Calculated properties

When MgSnO3 in C2/m is calculated with GW (G0W0@r2SCAN), the computed band gap is 4.40 eV. In experiments on MgSnO3 (phase not stated), the optical gap is 3.38 eV (film, direct allowed, spray-deposited from 1:1 Mg:Sn solution, annealed at 500 C, Tauc plot).
When Rb3KSe2 in P-4m2 is calculated with TASK, the computed band gap is 4.40 eV.